Simulation summary

crystal, space group, method, principal EFG component Vzz at the Ir site [×10²¹ V/m²], asymmetry parameter η of the Ir EFG tensor, absolute value of eQV_zz/h at the iridium nucleus [MHz], highest zero-field quadrupole resonance frequency of the Ir nuclei [MHz]
tetragonal Ru₄IrGa₅, P4/mmm, r²SCAN, -5.14, 0.00, 101, 50.7